DFT results

[PBE] ordered Ge0.25Si0.75O2 (space group Pmmm), neutral oxygen-site vacancy (site 3 of 4), cell size N_atoms = 36: mean outward relaxation of the nearest neighbours around the defect = -0.187 Å, largest displacement of a host atom = 0.710 Å
[PBEsol] Si2CGe (space group P3m1), (11-20) slab, d_slab = 3.4 Å: electron affinity = 4.31 eV
[r2SCAN] Fe6AlAsN2 (space group I-42m), (100) slab, d_slab = 5.2 Å: total magnetic moment per atom = 1.41 Bohr magnetons per atom
[r2SCAN] Au (space group Im-3m), (001) surface, 11.6 Å film: density of states within about 0.2 eV of the Fermi energy = 0.271 states/eV per atom
[PBE] α-cristobalite silicon(IV) oxide, (100) slab, d_slab = 7.6 Å: mean distance to the closest neighbouring atom = 1.638 Å, film thickness t from the outermost nuclear positions = 4.627 Å, minimum interatomic distance = 1.632 Å
[PBEsol] PbBi (space group P4/mmm), (110) surface, 4.9 Å film: vacuum work function = 3.57 eV
[r²SCAN+rVV10] dipalladium silicide (Pd2Si) (space group P31m), neutral palladium-site vacancy (4-fold site), 27-atom supercell, Pd-rich conditions (remark: doubtful: it includes the strain energy of another functional's geometry): ΔEf = 1.46 eV
[PBEsol] In2Ga2AlP5 (space group Cm), (010) surface, 7.9 Å film: electron affinity = 4.14 eV
[PBE] NaAg3C2O6 (space group P-3m1): volume per atom = 13.7 Å3/atom
[HSE06@PBE] HgZn5Te6 (space group Cm), (010) slab, d_slab = 6.5 Å: ionisation energy = 5.62 eV
[PBE] ZrFePdSi2 (space group I-4m2), tungsten dopant on a zirconium site, substituted fraction x = 1/5: density of states within about 0.4 eV of the Fermi energy = 0.623 states/eV per atom
[PBEsol] Ga2AlInO6 (space group R3), lead dopant on an indium site, substituted fraction x = 1/4: total spin moment ms of the cell = 0.924 μB, largest local magnetic moment (spin contribution) = 0.228 μB
[PBE] Al3P2As (space group Imm2), (010) surface, 17.8 Å film: electron affinity = 4.47 eV
[LDA] wurtzite ZnO (space group P63mc), (10-10) surface, 5.6 Å film (remark: doubtful: it includes the strain energy of another functional's geometry): surface energy = 1.02 J m-2
[rSCAN] Li3AuH4O4 (space group Cm), sheet, 2 layers (remark: doubtful): ionisation energy = 4.19 eV
[PET-OMat-S (machine-learned potential)] TiTaN2 (space group P-3m1), (10-10) surface, 5.1 Å film: surface energy = 1.56 J m-2
[PBEsol] rock-salt LiCl (space group Fm-3m), neutral Li vacancy, 32-atom cell: mean outward relaxation of the nearest neighbours around the defect = 0.063 Å, largest displacement of a host atom = 0.065 Å
[PBE+D3(BJ)] ordered W0.5Mo0.5Se2 (space group P-3m1), niobium dopant on a tungsten site, substituted fraction x = 1/6 (remark: doubtful): total spin moment ms of the cell = 0.198 μB, largest local magnetic moment (spin contribution) = 0.036 μB
[PBEsol] ordered Ta0.75Nb0.25P (space group C2): volume per atom = 15.5 Å3/atom
[PBEsol] SnSi5 (space group Imm2), (010) slab, 5.9 Å slab, dangling bonds saturated with H: surface formation energy with respect to the bulk and H2 molecules = 0.180 J m-2
[LDA] SnGe (space group R-3m): a-axis lattice constant = 4.266 Å, length of lattice vector c = 21.25 Å, crystal density = 5.692 g/cm^3, mean distance to the closest neighbouring atom = 2.588 Å, closest contact distance among atoms other than hydrogen = 2.561 Å
[PBEsol] InGaAl4N6 (space group Cm): crystal density = 4.585 g/cm^3, mean distance to the closest neighbouring atom = 1.912 Å, a-axis lattice constant = 16.68 Å, b-axis length = 3.182 Å, length of lattice vector c = 5.138 Å, β angle of the conventional unit cell = 90.16 degrees
[PBEsol] fergusonite LaNbO4 (space group C2/c), (010) surface, 17.1 Å film: ionisation energy = 6.90 eV
[PBEsol] sodium hyperoxide (NaO2), film, in (010) orientation,, thickness ≈ 8 Å: vacuum work function = 4.74 eV